DFT results

HSE06 on r²SCAN geometries predicts that an In atom (with a share of the trapped electrons; neighbours O at 2.11, 2.20, 2.32 and 2.56 Å; nearest metal In at 2.90 Å; 4.99 Å from the defect) at an O vacancy holding one H (charge -1; as H on metal; the missing O was bonded to 3 In and 1 Zn; nearest metals Zn at 1.9 Å, In at 2.2 Å, In at 2.2 Å, In at 2.8 Å and Zn at 3.5 Å) in a-InGaZnO (In:Ga:Zn = 2:1:1) (remark: such values missed their lab check, which had only other elements; a learned potential made the glass; it may ionize in a larger cell; metals trap two of the electrons, and in HSE06 such forms are almost never as stable as charge +1) has a ¹¹⁵In NMR quadrupolar coupling parameter C_Q of -358 MHz and an asymmetry η_Q of the quadrupole coupling tensor of 0.52. LAK on r²SCAN geometries predicts that an In atom (bonded to 5 O; 2.93 Å from the defect) at interstitial H (charge -1; as H on metal; nearest metals In at 1.8 Å, Zn at 1.8 Å, Ga at 2.8 Å, In at 2.9 Å and Zn at 3.0 Å) in a-InGaZnO (In:Ga:Zn = 4:2:3) (remark: such values missed their lab check, which had only other elements; a learned potential made the glass; usually not the lowest form at this charge) has a ¹¹⁵In NMR quadrupolar coupling parameter C_Q of -303 MHz. LAK on r²SCAN geometries predicts that an In atom (bonded to 6 O; 2.61 Å from the defect) at an O vacancy holding two H (charge +2; as one H on metal and a hydroxyl; the missing O was bonded to 2 Ga and 1 Zn; nearest metals Ga at 2.0 Å, Zn at 2.1 Å, Ga at 2.5 Å, Ga at 3.1 Å and In at 3.4 Å) in amorphous InGaZnO4 (remark: such values missed their lab check, which had only other elements; a learned potential made the glass) has a ¹¹⁵In NMR quadrupolar coupling parameter C_Q of -131 MHz. r²SCAN predicts that an In atom (neighbours O at 2.15, 2.16, 2.18, 2.22 and 2.61 Å; H at 1.90 Å; nearest metal In at 3.06 Å; 1.9 Å from the defect) at an O vacancy holding one H (charge +1; as H on metal; the missing O was bonded to 3 In; nearest metals In at 2.1 Å, In at 2.3 Å, In at 2.4 Å, In at 2.9 Å and Zn at 3.2 Å) in amorphous In-Ga-Zn oxide (In:Ga:Zn = 10:1:1) (remark: such values missed their lab check, which had only other elements; a learned potential made the glass) has a ¹¹⁵In NMR quadrupolar coupling parameter C_Q of 225 MHz and an asymmetry η_Q of the quadrupole coupling tensor of 0.72. LAK on r²SCAN geometries predicts that an In atom (bonded to 5 O; 2.94 Å from the defect) at interstitial H (charge -1; as a hydroxyl; nearest metals Ga at 2.4 Å, Ga at 2.4 Å, Ga at 2.6 Å, In at 2.9 Å and In at 3.1 Å) in amorphous In-Ga oxide (In:Ga = 1:1) (remark: such values missed their lab check, which had only other elements; a learned potential made the glass; it may ionize in a larger cell; metals trap two of the electrons, and in HSE06 such forms are almost never as stable as charge +1; includes a lasting rearrangement of the glass) has a ¹¹⁵In NMR quadrupolar coupling parameter C_Q of -344 MHz. LAK on r²SCAN geometries gives an In atom (with a share of the trapped electrons; neighbours O at 2.16, 2.34, 2.40 and 2.64 Å; nearest metal Ga at 2.94 Å; 2.52 Å from the defect) at an O vacancy holding one H (charge -1; as H on metal; the missing O was bonded to 1 In and 2 Ga; nearest metals Ga at 1.9 Å, In at 2.5 Å, Ga at 2.7 Å, In at 3.0 Å and In at 3.6 Å) in a-InGaZnO (In:Ga:Zn = 1:2:1) (remark: such values missed their lab check, which had only other elements; a learned potential made the glass; metals trap two of the electrons, and in HSE06 such forms are almost never as stable as charge +1; includes a lasting rearrangement of the glass) a ¹¹⁵In NMR quadrupolar coupling parameter C_Q of -395 MHz and an asymmetry η_Q of the quadrupole coupling tensor of 0.51. r²SCAN gives an In atom (bonded to 5 O; 3.36 Å from the defect) at an O vacancy (charge 0; the missing O was bonded to 1 In and 2 Ga; nearest metals Ga at 1.3 Å, Ga at 1.6 Å, In at 2.2 Å, In at 3.4 Å and Ga at 3.4 Å) in amorphous In-Ga-Zn oxide (In:Ga:Zn = 1:4:1) (remark: such values missed their lab check, which had only other elements; a learned potential made the glass) a ¹¹⁵In NMR quadrupolar coupling parameter C_Q of 238 MHz and an asymmetry η_Q of the quadrupole coupling tensor of 0.62. HSE06 on r²SCAN geometries predicts that an In atom (bonded to 5 O at 2.02 to 2.25 Å) in a-InGaZnO (In:Ga:Zn = 3:1:2) (pristine structure from quench run 4) (remark: such values missed their lab check, which had only other elements; a learned potential made the glass) has a ¹¹⁵In NMR quadrupolar coupling parameter C_Q of -221 MHz. HSE06 on r²SCAN geometries predicts that an In atom (with a share of the trapped electrons; neighbours O at 2.11, 2.15 and 2.17 Å; nearest metal In at 2.71 Å; 2.01 Å from the defect) at an O vacancy holding one H (charge -1; as H on metal; the missing O was bonded to 2 In and 1 Ga; nearest metals In at 2.0 Å, In at 2.0 Å, In at 3.4 Å, In at 3.4 Å and In at 3.5 Å) in amorphous In-Ga mixed oxide with a molar In-to-Ga ratio of 3:1 (remark: such values missed their lab check, which had only other elements; a learned potential made the glass; metals trap two of the electrons, and in HSE06 such forms are almost never as stable as charge +1) has a ¹¹⁵In NMR quadrupolar coupling parameter C_Q of -498 MHz and an asymmetry η_Q of the quadrupole coupling tensor of 0.05. r²SCAN predicts that an In atom (neighbours O at 2.03, 2.10, 2.25 and 2.26 Å; H at 1.85 Å; nearest metal Zn at 3.10 Å; 1.85 Å from the defect) at an O vacancy holding one H (charge +1; as H on metal; the missing O was bonded to 3 In and 1 Zn; nearest metals In at 1.9 Å, In at 2.5 Å, In at 2.5 Å, Zn at 2.6 Å and In at 3.3 Å) in a-InGaZnO (In:Ga:Zn = 5:1:3) (remark: such values missed their lab check, which had only other elements; a learned potential made the glass; includes a lasting rearrangement of the glass) has a ¹¹⁵In NMR quadrupolar coupling parameter C_Q of -271 MHz and an asymmetry η_Q of the quadrupole coupling tensor of 0.49. LAK on r²SCAN geometries gives an In atom (bonded to 5 O at 2.07 to 2.32 Å) in amorphous In-Zn mixed oxide with a molar In-to-Zn ratio of 1:1 (pristine structure from quench run 3) (remark: such values missed their lab check, which had only other elements; a learned potential made the glass) a ¹¹⁵In NMR quadrupolar coupling parameter C_Q of 183 MHz. HSE06 on r²SCAN geometries gives an In atom (bonded to 5 O; 2.70 Å from the defect) at an O vacancy holding two H (charge +2; as one H on metal and a hydroxyl; the missing O was bonded to 4 In; nearest metals In at 2.1 Å, In at 2.5 Å, In at 2.8 Å, In at 2.9 Å and In at 3.5 Å) in In2O3 in the amorphous phase (remark: such values missed their lab check, which had only other elements; a learned potential made the glass) a ¹¹⁵In NMR quadrupolar coupling parameter C_Q of -247 MHz. HSE06 on r²SCAN geometries gives an In atom (bonded to 5 O at 1.99 to 2.32 Å) in amorphous In-Zn oxide (In:Zn = 5:1) (defect-free, quenched sample 1) (remark: such values missed their lab check, which had only other elements; a learned potential made the glass; the sign means little, as η is near 1) a ¹¹⁵In NMR quadrupolar coupling parameter C_Q of 138 MHz. LAK on r²SCAN geometries predicts that an In atom (bonded to 6 O at 2.07 to 2.51 Å) in a-InGaZnO (In:Ga:Zn = 2:1:2) (pristine structure from quench run 2) (remark: such values missed their lab check, which had only other elements; a learned potential made the glass) has a ¹¹⁵In NMR quadrupolar coupling parameter C_Q of -297 MHz. LAK on r²SCAN geometries predicts that an In atom (bonded to 5 O at 2.11 to 2.21 Å) in a-InGaZnO (In:Ga:Zn = 2:1:3) (pristine structure from quench run 2) (remark: such values missed their lab check, which had only other elements; a learned potential made the glass) has a ¹¹⁵In NMR quadrupolar coupling parameter C_Q of -111 MHz. HSE06 on r²SCAN geometries gives an In atom (bonded to 6 O at 2.06 to 2.36 Å) in a-InGaZnO (In:Ga:Zn = 4:1:1) (pristine structure from quench run 3) (remark: such values missed their lab check, which had only other elements; a learned potential made the glass) a ¹¹⁵In NMR quadrupolar coupling parameter C_Q of -177 MHz.